First-principles data

PdZn3N (space group Pm-3m); SevenNet-l3i5 (machine-learned potential); volume per atom 13.6 Å3/atom